La(SeO3)F (space group #14)
functional: r²SCAN
first-order pressure coefficient of the electronic gap: 1.5 meV/GPa
theoretical band-gap deformation potential dE_g/d ln V: -0.10 eV
theoretical V(∂Eg^dir/∂V): 0.09 eV
bulk modulus B: 62.1 GPa

Cs2Mn3S4 (space group #72)
functional: r2SCAN+rVV10
first-order pressure coefficient of the electronic gap: -57.7 meV/GPa
theoretical band-gap deformation potential dE_g/d ln V: 1.86 eV
theoretical V(∂Eg^dir/∂V): 1.93 eV
d ln M/d ln V: 0.21
bulk modulus B: 32.2 GPa

Ag2CuCoO4 (space group #10)
functional: r2SCAN+U
first-order pressure coefficient of the electronic gap: -3.5 meV/GPa
theoretical band-gap deformation potential dE_g/d ln V: 0.58 eV
theoretical V(∂Eg^dir/∂V): -0.06 eV
d ln M/d ln V: 0.20
bulk modulus B: 165 GPa

CsAg3SeS (space group #156)
functional: r2SCAN+rVV10
first-order pressure coefficient of the electronic gap: -129 meV/GPa
theoretical band-gap deformation potential dE_g/d ln V: 1.32 eV
theoretical V(∂Eg^dir/∂V): -0.52 eV
bulk modulus B: 10.3 GPa

BaAuScTe3 (space group #11)
functional: r2SCAN+rVV10
first-order pressure coefficient of the electronic gap: -30.9 meV/GPa
theoretical band-gap deformation potential dE_g/d ln V: 1.10 eV
theoretical V(∂Eg^dir/∂V): -0.21 eV
bulk modulus B: 35.7 GPa

FeAs2O (space group #26)
functional: r2SCAN+rVV10
first-order pressure coefficient of the electronic gap: -114 meV/GPa
theoretical band-gap deformation potential dE_g/d ln V: 3.41 eV
theoretical V(∂Eg^dir/∂V): 3.41 eV
d ln M/d ln V: 0.11
bulk modulus B: 29.9 GPa

AgPtRhO4 (space group #74)
functional: r²SCAN
first-order pressure coefficient of the electronic gap: 9.1 meV/GPa
theoretical band-gap deformation potential dE_g/d ln V: -1.52 eV
theoretical V(∂Eg^dir/∂V): -1.52 eV
bulk modulus B: 167 GPa

BaYAgTe2Se (space group #63)
functional: r2SCAN+rVV10
first-order pressure coefficient of the electronic gap: -59.0 meV/GPa
theoretical band-gap deformation potential dE_g/d ln V: 2.66 eV
bulk modulus B: 45.2 GPa

Cs2Al2As2O7 (space group #44)
functional: r²SCAN
first-order pressure coefficient of the electronic gap: 4.5 meV/GPa
theoretical band-gap deformation potential dE_g/d ln V: -0.22 eV
theoretical V(∂Eg^dir/∂V): -0.22 eV
bulk modulus B: 49.0 GPa

C5H6ClN3O2 (space group P-1)
functional: r2SCAN+rVV10
first-order pressure coefficient of the electronic gap: -85.3 meV/GPa
theoretical band-gap deformation potential dE_g/d ln V: 1.25 eV
theoretical V(∂Eg^dir/∂V): 1.25 eV
bulk modulus B: 14.7 GPa

Sr6CdSn(BO3)6 (space group R-3)
functional: r²SCAN
first-order pressure coefficient of the electronic gap: 69.3 meV/GPa
theoretical band-gap deformation potential dE_g/d ln V: -5.71 eV
theoretical V(∂Eg^dir/∂V): -6.56 eV
bulk modulus B: 82.5 GPa

Cs2GeSe2S (space group C2/m)
functional: r2SCAN+rVV10
first-order pressure coefficient of the electronic gap: 17.4 meV/GPa
theoretical band-gap deformation potential dE_g/d ln V: -0.27 eV
theoretical V(∂Eg^dir/∂V): -0.47 eV
bulk modulus B: 15.4 GPa

NiSeO4 (space group #31)
functional: r2SCAN+U
first-order pressure coefficient of the electronic gap: 13.9 meV/GPa
theoretical band-gap deformation potential dE_g/d ln V: -1.22 eV
theoretical V(∂Eg^dir/∂V): -1.80 eV
d ln M/d ln V: 0.02
bulk modulus B: 87.9 GPa

Ba3Fe2O8 (space group C2/m)
functional: r2SCAN+U
first-order pressure coefficient of the electronic gap: -9.6 meV/GPa
theoretical band-gap deformation potential dE_g/d ln V: 0.70 eV
theoretical V(∂Eg^dir/∂V): 0.10 eV
d ln M/d ln V: 0.16
bulk modulus B: 73.8 GPa

ErMoO4F (space group #14)
functional: r²SCAN
remark: 4f levels left out
first-order pressure coefficient of the electronic gap: 4.8 meV/GPa
theoretical band-gap deformation potential dE_g/d ln V: -0.47 eV
theoretical V(∂Eg^dir/∂V): -0.41 eV
bulk modulus B: 97.7 GPa

W3MoSe6S2 (space group #156)
functional: r2SCAN+rVV10
first-order pressure coefficient of the electronic gap: -15.4 meV/GPa
theoretical band-gap deformation potential dE_g/d ln V: 0.61 eV
theoretical V(∂Eg^dir/∂V): -1.33 eV
bulk modulus B: 39.6 GPa

C11H15N5S (space group #2)
functional: r2SCAN+rVV10
first-order pressure coefficient of the electronic gap: -120 meV/GPa
theoretical band-gap deformation potential dE_g/d ln V: 1.62 eV
theoretical V(∂Eg^dir/∂V): 1.48 eV
bulk modulus B: 13.5 GPa

Cu3Cr(PO4)4 (space group Pm)
functional: r²SCAN
first-order pressure coefficient of the electronic gap: 61.1 meV/GPa
theoretical band-gap deformation potential dE_g/d ln V: -2.38 eV
theoretical V(∂Eg^dir/∂V): 1.24 eV
d ln M/d ln V: 0.15
bulk modulus B: 39.0 GPa

Na2ZnSiO4 (space group #7)
functional: r²SCAN
first-order pressure coefficient of the electronic gap: 46.5 meV/GPa
theoretical band-gap deformation potential dE_g/d ln V: -3.88 eV
theoretical V(∂Eg^dir/∂V): -4.85 eV
bulk modulus B: 83.3 GPa

Ba2HfTe2S2 (space group I4/mmm)
functional: r2SCAN+rVV10
first-order pressure coefficient of the electronic gap: -59.3 meV/GPa
theoretical band-gap deformation potential dE_g/d ln V: 3.00 eV
theoretical V(∂Eg^dir/∂V): 3.00 eV
bulk modulus B: 50.6 GPa

Y4MnS7 (space group #8)
functional: r²SCAN
first-order pressure coefficient of the electronic gap: -55.3 meV/GPa
theoretical band-gap deformation potential dE_g/d ln V: 4.26 eV
theoretical V(∂Eg^dir/∂V): 4.16 eV
d ln M/d ln V: 0.11
bulk modulus B: 77.1 GPa

Ga2GeO5 (space group #63)
functional: r²SCAN
first-order pressure coefficient of the electronic gap: 52.5 meV/GPa
theoretical band-gap deformation potential dE_g/d ln V: -10.9 eV
theoretical V(∂Eg^dir/∂V): -11.5 eV
bulk modulus B: 208 GPa

Ba3Al3P5 (space group R-3c)
functional: r2SCAN+rVV10
first-order pressure coefficient of the electronic gap: -27.0 meV/GPa
theoretical band-gap deformation potential dE_g/d ln V: 1.22 eV
theoretical V(∂Eg^dir/∂V): 0.84 eV
bulk modulus B: 45.2 GPa

Cs3FeSe3 (space group #64)
functional: r2SCAN+rVV10
first-order pressure coefficient of the electronic gap: -16.7 meV/GPa
theoretical band-gap deformation potential dE_g/d ln V: 0.29 eV
theoretical V(∂Eg^dir/∂V): 0.29 eV
d ln M/d ln V: 0.13
bulk modulus B: 17.3 GPa